First-principles data

* superlattice built from repeated rutile TiO$_2$/GeO$_2$ (110) bilayers, 2 and 2 cation planes in turn, stress-free, space group Pmma, the ideal rutile cell's axes a ≤ b, single domain at 0 K and fixed strain: r²SCAN+rVV10 with PBEsol's Born charges and ε∞ (remark: this method missed its lab check; the soft mode is very sensitive to the pseudopotentials; undoped rutile TiO2 comes out much too soft) avg. static dielectric constant κ 68.3, cross-plane static dielectric constant κ 26.3, ε$_s$ along a 36.5, static dielectric constant along b 36.5, c-axis static dielectric constant 132
* yttrium-doped wurtzite Ga$_{0.75}$Sc$_{0.25}$N (2.08% of cation sites), stress-free, one quasi-random Ga35Sc12YN48 cell, lowest unconstrained path found for polarization reversal in 48 formula units: HSE06 on r²SCAN+rVV10 geometries calculated band gap E$_g$ (at the transition state) 3.23 eV
* the aqueous cleavage of the Si-O bond of Si(OH)3-OSiH3 (a cluster model of SiO2) by HCl, 3 further explicit waters, etchant at 1 mol/L, its parts already together, associative path: LC-ωPBE-D3(BJ)/SMD//B3LYP-D4 (remark: this method missed its lab check; a structure keeps a stray imaginary mode) free energy of the adduct intermediate relative to the isolated reactants at 25 °C 75.4 kJ/mol
* bare TiN(100), tricarbonyl(trimethylenemethane)ruthenium adsorbed on a full inhibitor layer of butyltrihydroxysilane (bound by Si(nBu)(OH)3 → SiC4H11O3* + ½ H2; 5.6 per nm²), less one molecule per cell,, 1.78 nm² cell: rev-vdW-DF2//r²SCAN+rVV10 (remark: not checked against measurements) energy of molecular adsorption, with negative values meaning bound -0.55 eV
* β-Si$_3$N$_4$, H interstitial ($\mathrm{H_{i}}$), charge +1, no free-carrier scattering, 1e20 defects/cm³, averaged over directions: r²SCAN + T-matrix and Boltzmann transport (remark: this method missed its lab check on dopants that give free carriers; the defect's scattering is probably a little low; this method makes the pure crystal's conductivity far too high) κ$_{lat}$(200 K) 306 W/m-K, κ$_{lat}$(400 K) 122 W/m-K, κ$_{lat}$(600 K) 75.0 W/m-K
* reaction Rh(C2H4)2(Cp)* + O* → Rh(C2H4)2* + cyclo[CH(O)CHCHCHCH]* on Rh(211): optB88-vdW//rev-vdW-DF2 (remark: the same calculation in rev-vdW-DF2 missed its lab check; the barrier may be far too high, as the path may not begin at the reactant's lowest pose; only an estimate, as no saddle converged) activation energy relative to the separately adsorbed reactants 0.76 eV
* H adatom on Cl-terminated Si(100)-(2×1) (one Cl per dimer atom), coverage 0.85 per nm²: r²SCAN+rVV10 (remark: not checked against measurements; a bond of the surface opens) adsorption energy (negative if bound) -1.29 eV, adsorption energy relative to ½ H$_2$ 1.05 eV
* amorphous oxide with a metal composition of In:Ga:Zn = 4:1:1, O atom (bonded to 4 In; 3.34 Å from the defect) at interstitial H (charge +1; as a hydroxyl; nearest metals Zn at 2.5 Å, In at 2.6 Å, Ga at 2.6 Å, In at 2.7 Å and In at 3.0 Å): r²SCAN (remark: such values missed their lab check; a learned potential made the glass) ¹⁷O NMR quadrupolar coupling parameter C_Q -2.59 MHz, asymmetry parameter η of the electric field gradient tensor 0.43
* otherwise clean 1 ML Ge/Si(001)-(2×1), reaction C2H5* → H* + C2H4(g) (β-hydride elimination; the group's β H atom goes to a surface Ge atom that is two bonds from its site) at the two atoms of one dimer (Ge-C2H5 and Ge-H), 2.36 nm² cell: r²SCAN+rVV10 (remark: a state with two lone dangling bonds may have a lower, spin-polarized form; its electronic state is in doubt) product-state bond length of the newly formed H–Ge bond 1.54 Å
* amorphous gallium zinc oxide with an atomic Ga:Zn ratio of 1:2, O atom (bonded to 1 Ga and 2 Zn; to 1 Ga and 3 Zn without the defect; 3.48 Å from the defect) at an O vacancy (charge +2; the missing O was bonded to 1 Ga and 2 Zn; nearest metals Zn at 2.5 Å, Zn at 2.5 Å, Ga at 2.9 Å, Ga at 3.1 Å and Ga at 3.4 Å): r²SCAN (remark: such values missed their lab check; a learned potential made the glass; includes a lasting rearrangement of the glass) ¹⁷O NMR quadrupolar coupling parameter C_Q 3.29 MHz, asymmetry parameter η of the electric field gradient tensor 0.76
* the reaction Ru(acac)3(g) + 9 HCOOH(g) → Ru(s) + 24 CO(g) + 39/2 H2(g), acac: acetylacetonate: RPBE//rev-vdW-DF2 (remark: this method missed its lab check, putting depositions too far uphill) ZPE-uncorrected reaction energy (electronic energies only) 26.05 eV, Gibbs free energy of reaction at 200 °C and 1 bar partial pressure of each gas -1.62 eV, Gibbs free energy of reaction at 300 °C and 1 bar partial pressure of each gas -6.29 eV, Gibbs free energy of reaction at 400 °C and 1 bar partial pressure of each gas -10.97 eV
* gas-phase dissociative ionization e⁻ + TeMe(SH) → Te(SH) + CH3⁺ + 2 e⁻: CCSD(T)//ωB97X-D3(BJ) (remark: not checked against measurements) reaction threshold energy from thermochemistry at 0 K 11.98 eV
* amorphous oxide with a metal composition of In:Ga:Zn = 1:3:6, O atom (bonded to 2 In and 1 Zn at 1.96 to 2.24 Å), defect-free, quenched sample 1: r²SCAN (remark: such values missed their lab check; a learned potential made the glass) ¹⁷O NMR quadrupolar coupling parameter C_Q -4.50 MHz, asymmetry parameter η of the electric field gradient tensor 0.74
* 3C-SiC (space group F-43m) doped with 1.8×10²¹ cm⁻³ P occupying 3.7% of the Si sites, periodic array of neutral dopants, at the undoped r2SCAN lattice, no spin-orbit coupling: LAK on r²SCAN geometries (remark: not checked against measurements) calculated band gap E$_g$ of the undoped host 2.132 eV
* HfZrO4 in Pc, W on Hf's site, an ordered alloy, in its lowest form at each charge: r²SCAN (remark: not checked against measurements) relaxation volume ΔV$_{rel}$ of the +2 charge state, Fermi energy at the valence band edge -3.8 Å^3, relaxation volume for q = +2, E$_F$ at the CBM 0.3 Å^3, dΔE_f/dε for (001) in-plane biaxial strain (positive in tension), q = +2, ε$_F$ = 0 at the VBM 46 meV/%, dE^f/dε under [100] uniaxial tension, charge state +2, E$_F$ = E$_V$ -43 meV/%
* SrTiO$_3$ in the perovskite structure with 1 Y and 1 F substituting for Ti and O, respectively, per 8 f.u., lowest arrangement found, stress-free, space group P1: r²SCAN+rVV10 (remark: not checked against measurements) ECoN(Ti) 5.4, greatest distance of any Ti atom from its ideal site 0.19 Å, mean distance between yttrium and its coordinating neighbours 2.161 Å, minimum bond length around Y 2.122 Å, ECoN(Y) 6, greatest distance of any Y atom from its ideal site 0.07 Å
* the aqueous conversion of [CeCl(H2O)7]²⁺ (dodecahedral, doublet) to [CeCl(H2O)6]²⁺ (capped trigonal prismatic, doublet), balanced by liquid water: r²SCAN-D4/SMD//B3LYP-D4 with no outer waters (remark: not checked against measurements; Ce's f orbital was held fixed, which can move it by several kJ/mol) standard Gibbs free energy change at 25 °C 12.3 kJ/mol
* adsorbed SiHF$_3$ on Si-terminated TaSi$_2$(10$\bar{1}$2): rev-vdW-DF2 (remark: this method missed its lab check on binding energies; some starts fell apart, so it may be short-lived) harmonic free energy of adsorption at 10 Pa and 200 °C 0.86 eV, harmonic free energy of adsorption at 10 Pa and 300 °C 1.07 eV, harmonic free energy of adsorption at 10 Pa and 400 °C 1.28 eV
* amorphous Si$_{40}$O$_{40}$N$_{18}$C$_{10}$H$_{14}$ cell representing SiOCN with 11 at.% H, reaction Si-N + H2O → Si-OH + H-N of one molecule with one Si-N bond, at one 1.75 Å bond picked for a low product, with the attacked Si bonded to 2 O and 2 N, and the leaving N to 3 Si at angles of 125° and 126° to the bond: PBE0-D3(BJ) on r²SCAN+rVV10 geometries (remark: the glass is a bond-switching model) calculated E$_g$(Γ) before the molecule arrives 6.04 eV, calculated zone-centre energy gap of the cell before the neighbouring molecule reacts 6.07 eV, calculated band gap E$_g$ at Γ for the transition structure 6.15 eV, calculated Γ-point band gap of the product supercell 6.00 eV
* the reaction Ti(CH3CH(CH3)O)4* → Ti(CH3CH(CH3)O)3* + CH3CH(CH3)O* on Si-terminated C49-TiSi2(021) (axes a < c < b): RPBE//rev-vdW-DF2 (remark: the reactant is unbound in this method, so this means little) E$_a$ from the adsorbed reactant 0.23 eV
* amorphous Si$_{28}$B$_{24}$N$_{54}$C$_8$H$_{10}$ cell representing SiBCN with 8 at.% H, reaction B-N + H2 → B-H + H-N of one molecule with one B-N bond, at one 1.49 Å bond picked as typical, with the attacked B bonded to 2 N and 1 C, and the leaving N to 1 B and 2 Si at angles of 104° and 129° to the bond, in the product: r²SCAN+rVV10 (remark: the glass is a bond-switching model) net Bader charge of the boron atom under attack 2.04 e, leaving N Bader charge -2.02 e, Bader charge on the attacking H atom of the molecule -0.63 e, Bader charge of the transferred hydrogen 0.42 e
* Σ59 (553)[1-10] symmetric tilt grain boundary in fluorite CoSi2: r²SCAN (remark: not checked against measurements; a lower structure may exist) interfacial energy of the grain boundary 1.242 J/m2, ΔV/A 0.11 Å
* YAl$_3$N$_4$ in Cm, Co interstitial ($\mathrm{Co_{i}}$), an ordered alloy: r²SCAN with HSE06 band edges (remark: a lower state may be missing; less sure for a partly filled d or f shell; the host's gap may be too narrow) donor level (+/0) above E$_v$ 2.61 eV, donor level (+/0) below E$_c$ 1.10 eV, acceptor level (0/-) above E$_v$ 3.25 eV, acceptor level (0/-) below E$_c$ 0.46 eV
* C in Fd-3m, interstitial C, in its lowest form at each charge: DD-r²SCAN relaxation volume ΔV$_{rel}$ of the +1 charge state, Fermi energy at the valence band edge 10.4 Å^3, relaxation volume for q = +1, E$_F$ at the CBM 11.3 Å^3, min. slope of formation energy vs. (001) biaxial tensile strain across orientational variants of the defect, q = +1, E$_F$ = VBM -799 meV/%, upper bound over defect orientations of the formation energy change per unit tensile biaxial strain in the (001) plane, charge +1, Fermi level at VBM -235 meV/%, lowest slope of formation energy vs. tensile strain among defect orientations, uniaxial stress along [110], charge +1, Fermi level at the valence band maximum -395 meV/%, formation energy change per unit tensile strain under [110] uniaxial stress, highest value over orientations, q = +1, E$_F$ at the valence band maximum -117 meV/%
* Cu in Fm$\bar{3}$m, pair of substitutional titanium (replacing copper) and interstitial oxygen atoms, 108-site supercell, 4.12 Å apart, sharing 1 host neighbour, O beside 6 Cu: PBEsol on rescaled r²SCAN geometries (remark: not checked against measurements) E$_b$ (positive if bound) 0.040 eV
* ZrSi$_2$ in Cmcm, (0 1 1) slab, outer planes as cut: Zr/Si2/Zr/Si at depths of 0.0/0.5/1.0/1.2 Å, axes: 3.7 × 14.8 × 3.7 Å: r²SCAN+rVV10//rev-vdW-DF2 (remark: not checked against measurements) work function 3.85 eV [experiment: ZrSi2 (Cmcm): work function = 3.95 eV]
* Hf$_{0.5}$Zr$_{0.5}$O$_2$ with the antipolar Pbca structure, clamped to the polar phase's (001) plane at +2% biaxial strain, in its own lowest orientation, one quasi-random Hf16Zr16O64 cell: LDA (remark: not checked against measurements) total energy difference with respect to the Pca2_1 ferroelectric film -24.4 meV per formula unit
* zinc-blende GaAs in F-43m, C on As's site, charge -1, Td symmetry: r²SCAN average distance between the defect C and its 4 neighbouring Ga atoms in a supercell of 64 lattice sites sampled at a single k-point 2.056 Å, total spin magnetic moment 0 Bohr magnetons
* amorphous SiO$_2$ surface with OH at an areal density of 4.1 nm⁻², Si atom (in C3H8ClOSi; bonded to O, C and Cl, and to O of the surface) of the adsorbed product of the step O-Si(nPr)Cl2* + H2O → O-Si(nPr)Cl(OH)* + HCl (earlier: Si(nPr)Cl3 binds at O-H and loses Cl as HCl), coverage 0.69 per nm²: PBEsol ΔSCF on r²SCAN+rVV10 geometries (remark: its lab check passed, but had no case like this; one small patch, and a learned potential made the glass; the surface is metastable, as it has a lower form; the product may have lower forms) Si 2p3/2 XPS peak position on a binding-energy scale zeroed at the adsorbate-free surface's vacuum level and calibrated with one measured line 107.89 eV, Si 2p3/2 core-level shift with respect to the substrate line -0.69 eV
* N-decorated coherent Rh(111)/Ru(0001) interface, one solute atom per 0.75 nm², matched at 1:1 surface cells, rotated by 0°, Ru strained by -0.6% and -0.6%: r²SCAN (remark: not checked against measurements; an idealized interface, with no sites tried inside the Ru; the host has moments that may be an artifact; the conductor would break within itself first) E$_{seg}$^FS, interstitial solute from bulk Rh to the Rh fracture surface (negative = bound) -2.22 eV
* substrate-free HfO$_2$ film 6 cation layers thick, cut parallel to the (100) plane of the antipolar Pbca crystal, indexed on a 10.0 × 5.2 × 5.0 Å cell, with 2 HF taken up on each face per 26 Å² cell: r²SCAN+rVV10 (remark: the same calculation in HSE06 missed its lab check; sensitive to the arrangement of H; the k-mesh can miss a band edge) ionisation energy I from bulk E$_v$ (mean of top and bottom faces) 8.11 eV
* the gas-phase reaction Ta(CH3O)5 → TaO(CH3O)4 + CH3: ωB97M-V//PBE0-D3(BJ) (remark: not checked against measurements) heat of reaction, ΔH, at 298 K 369.0 kJ/mol